First-principles data

According to DFT-PBEsol, ordered Sn0.5Ge0.5O2 (space group Pnc2, orthorhombic) has an enthalpy of formation of -1.7 eV atom⁻¹.

At the DFT-PBE level, CoSrSO (space group Cmcm, orthorhombic) (remark: not the ground state) shows a volumetric mass density of 4.669 g cm⁻³, an average nearest-neighbour interatomic distance of 2.217 angstrom, a lattice constant a of 3.824 angstrom, a cell length b of 12.32 angstrom, a c-axis length of 5.874 angstrom and an average distance from the Sr site to its 10 nearest neighbors of 2.987 angstrom.

According to SevenNet-l3i5 (machine-learned potential), CsBa2PCl2 (space group P-6m2) (remark: without LO-TO splitting) has a highest Γ-point phonon frequency of 213 cm-1.

According to MACE-MPA-0 (machine-learned potential), Ni4CoSi10 (space group R-3m, rhombohedral) has an enthalpy of formation of -0.4 eV atom⁻¹.

According to DFT-PBE, a two-dimensional (2D) nanosheet of SnSe (stannous selenide) (biaxial strain ε_∥ = -1%) has an average nearest-neighbour interatomic distance of 2.727 angstrom, a vertical distance between the top and bottom atoms of 2.772 angstrom and a smallest first-neighbour distance of selenium of 2.727 angstrom.

At the DFT-PBEsol level, InCd2PO2 (space group I4/mmm, tetragonal) shows a lattice constant a of 4.207 angstrom, a c-axis length of 11.68 angstrom, a volumetric mass density of 6.467 g cm⁻³ and an average nearest-neighbour interatomic distance of 2.315 angstrom.

At the DFT-PBE level, Mg2Hg3Pt3 (space group Pm, monoclinic) shows a density of states within about 0.2 eV of the Fermi energy of 0.425 states/eV per atom.

At the r²SCAN+D3(BJ) level, W2SSe3 (space group P3m1) (+1.5% uniaxial strain along [1-100]) shows a calculated bandgap energy of 0.9 eV.

According to DFT-PBEsol, Sc8AlInN10 (space group P4/m) (+3% shear strain between [110] and [001]) has a calculated E_g^dir of 0.456 eV.

At the DFT (LDA) level, AgInAsCl (space group P3m1) (-2% biaxial strain in the (0001) plane) shows a lowest zone-centre optic mode frequency (negative when imaginary) of 25.67 cm-1.

According to TPSS, Zn5Ni5CaSr (space group Cmm2, orthorhombic) has a density of states within about 0.4 eV of the Fermi energy of 0.537 states/eV per atom.

At the rev-vdW-DF2 level, half-Heusler titanium nickel stannide ((001) plane strained biaxially by +1.5%) shows a lowest zone-centre optic mode frequency (negative when imaginary) of 203.1 cm-1.